compound  case  functional  remark  result
(0001) surface of GaN, hydrogen-terminated away from the reaction site  reaction NH2* + H* → NH3(g) (recombinative desorption) at two neighbouring top atoms (Ga-NH2 and Ga-H), H-covered to 0.75 monolayer, 1.05 nm² periodic surface cell  transition-state theory on HSE06-D3(BJ)//r2SCAN+rVV10  r2SCAN+rVV10 missed its lab check on barriers; the products lie above the transition state; the surface rearranged as it relaxed  log10[k(700 °C)/s⁻¹] 5.3; log10[k(900 °C)/s⁻¹] 6.8; log10[k(1100 °C)/s⁻¹] 7.8
Cl-passivated Si(111)  reaction P(SiH3)3(g) + Cl* → P(SiH3)2* + SiH3Cl(g) (exchange with a surface group; the two bonds swap partners) at a surface Si atom, simulation box cross-sectional area: 1.15 nm2  transition-state theory on rev-vdW-DF2//r2SCAN+rVV10  not checked against measurements  decadic logarithm of the unimolecular rate constant (s⁻¹) for reaction of the adsorbed complex at 800 °C -4.9; decadic logarithm of the unimolecular rate constant (s⁻¹) for reaction of the adsorbed complex at 1000 °C -2.8
α-cristobalite SiO2(101) with 4.9 × 10¹⁴ NH2 groups per cm²  reaction N-H* + Sn(NMe2)4 → N-Sn(NMe2)3* + HNMe2 (first ligand exchange), slab model with a 1.63 nm² lateral cell  transition-state theory on HSE06-D3(BJ)//r2SCAN+rVV10  r2SCAN+rVV10 missed its lab check on barriers; the surface is metastable, as it has a lower form  log k (base 10, s⁻¹) referenced to the adsorbed state, T = 100 °C 4.1; log k (base 10, s⁻¹) referenced to the adsorbed state, T = 200 °C 5.9; log k (base 10, s⁻¹) referenced to the adsorbed state, T = 300 °C 7.1; log k (base 10, s⁻¹) referenced to the adsorbed state, T = 400 °C 7.9
hydrogen-terminated germanium (110) with one Ge-H bond per top-layer atom  etch step (*Ge)(*GeH)2GeH + HF(g) + HF(g) → (*Ge)(*GeH)2GeF + HF(g) + H2(g) (HF replacing H, with a second HF as the proton's relay), simulation box with 1.36 nm² in-plane area  transition-state theory on r2SCAN+rVV10  this method missed its lab check on barriers  decadic logarithm of the barrier-crossing rate constant in s⁻¹ from the adsorbed state at 25 °C -7.1; decadic logarithm of the barrier-crossing rate constant in s⁻¹ from the adsorbed state at 250 °C 0.9; decadic logarithm of the barrier-crossing rate constant in s⁻¹ from the adsorbed state at 600 °C 5.1
hydroxylated HfO2 (monoclinic) (-111), 2.3 terminal + 2.3 bridging OH/nm^2  reaction O-H* + O-Hf(OH)3* → (O)2Hf(OH)2* + H2O (condensation; following O-H* + HfCl4 → O-HfCl3* + HCl and then O-HfCl3* + H2O → O-HfCl2(OH)* + HCl and then O-HfCl2(OH)* + H2O → O-HfCl(OH)2* + HCl and then O-HfCl(OH)2* + H2O → O-Hf(OH)3* + HCl; the grafted Hf is bonded to two O and one OH of the surface), slab model with a 1.31 nm² lateral cell  transition-state theory on RPBE//r2SCAN+rVV10  not checked against measurements; the products lie above the transition state  log10[k(100 °C)/s⁻¹] 3.2; log10[k(200 °C)/s⁻¹] 5.2; log10[k(300 °C)/s⁻¹] 6.5; log10[k(400 °C)/s⁻¹] 7.4
clean AlN (10-10)  reaction Si (adatom) + Al (top layer) → Si (top layer) + Al (adatom) (an adatom's exchange into the top layer), slab model with a 1.23 nm² lateral cell  transition-state theory on HSE06-D3(BJ)//r2SCAN+rVV10  not checked against measurements  log10[k(1100 °C)/s⁻¹] 6.6; log10[k(1350 °C)/s⁻¹] 7.5; log10[k(1600 °C)/s⁻¹] 8.2
unpassivated, adsorbate-free Si(001) surface, 2×1  reaction AsH2C(CH3)3(g) → AsHC(CH3)3* + H* (dissociative adsorption; AsHC(CH3)3 goes to the Si atom and H to the Ge atom) at neighbouring atoms of two dimers in one row (bare Si and bare Ge), slab model with a 2.36 nm² lateral cell  transition-state theory on HSE06-D3(BJ)//r2SCAN+rVV10  r2SCAN+rVV10 missed its lab check on barriers; a state with two lone dangling bonds may have a lower, spin-polarized form  log k (base 10, s⁻¹) referenced to the adsorbed state, T = 400 °C 9.1; log k (base 10, s⁻¹) referenced to the adsorbed state, T = 600 °C 9.9; log k (base 10, s⁻¹) referenced to the adsorbed state, T = 800 °C 10.5; log k (base 10, s⁻¹) referenced to the adsorbed state, T = 1000 °C 10.9
(111) surface of copper carrying 4.6 F per nm² on the terrace  etch step *CuF + *F → CuF2(g) (the Cu is an adatom, and takes F from the terrace), periodic surface cell, 0.88 nm² in area  transition-state theory on rev-vdW-DF2//r2SCAN+rVV10  not checked against measurements; the products lie above the transition state  log10 of the barrier-crossing rate constant in s⁻¹ from the initial state, 25 °C 10.2; log10 of the barrier-crossing rate constant in s⁻¹ from the initial state, 250 °C 11.5; log10 of the barrier-crossing rate constant in s⁻¹ from the initial state, 600 °C 12.1
H-terminated Si(001)-(2×1) apart from the reaction site, with one C atom in the nearest equivalent top-layer site not bonded to the reaction site  reaction Cl* + H* → HCl(g) (recombinative desorption) at neighbouring atoms of two dimers in one row (Si-Cl and Si-H), slab model with a 2.36 nm² lateral cell  transition-state theory on HSE06-D3(BJ)//r2SCAN+rVV10  r2SCAN+rVV10 missed its lab check on barriers; a lower path may exist; the products lie above the transition state  log10[k(400 °C)/s⁻¹] -8.0; log10[k(600 °C)/s⁻¹] -2.9; log10[k(800 °C)/s⁻¹] 0.2; log10[k(1000 °C)/s⁻¹] 2.4
(0001) surface of β-Si3N4 covered by 6.0 NH2 and 6.0 NH per nm²  reaction N-H* + Ru(EtCp)(dmpd) → N-Ru(EtCp)* + Hdmpd (first ligand exchange; dmpd = 2,4-dimethylpentadienyl), slab model with a 1.50 nm² lateral cell  transition-state theory on ωB97M-V//r2SCAN+rVV10  r2SCAN+rVV10 missed its lab check on barriers; the products lie above the transition state  log k (base 10, s⁻¹) referenced to the adsorbed state, T = 100 °C -14.2; log k (base 10, s⁻¹) referenced to the adsorbed state, T = 200 °C -8.5; log k (base 10, s⁻¹) referenced to the adsorbed state, T = 300 °C -4.8; log k (base 10, s⁻¹) referenced to the adsorbed state, T = 400 °C -2.2
hydroxylated α-Al2O3(0001), with 15.3 bridging OH per nm²  reaction O-AlEt2* + H2O → O-AlEt(OH)* + C2H6 (co-reactant's ligand exchange; following O-H* + AlEt3 → O-AlEt2* + C2H6; the grafted Al is bonded to one O and one OH of the surface), 1.37 nm² cell  transition-state theory on rev-vdW-DF2//r2SCAN+rVV10  r2SCAN+rVV10 missed its lab check on barriers  log k (base 10, s⁻¹) referenced to the adsorbed state, T = 300 °C 6.9; log k (base 10, s⁻¹) referenced to the adsorbed state, T = 400 °C 7.7
AlN(10-10) with NH2 and H coadsorbed on all surface Al and N sites, respectively (one per site)  reaction N-H* + BCl3 → N-BCl2* + HCl (first ligand exchange), simulation box cross-sectional area: 0.93 nm2  transition-state theory on rev-vdW-DF2//r2SCAN+rVV10  r2SCAN+rVV10 missed its lab check on barriers; a lower path may exist; the products lie above the transition state  decadic logarithm of the unimolecular rate constant (s⁻¹) for reaction of the adsorbed complex at 100 °C 10.9; decadic logarithm of the unimolecular rate constant (s⁻¹) for reaction of the adsorbed complex at 200 °C 11.2; decadic logarithm of the unimolecular rate constant (s⁻¹) for reaction of the adsorbed complex at 300 °C 11.5; decadic logarithm of the unimolecular rate constant (s⁻¹) for reaction of the adsorbed complex at 400 °C 11.6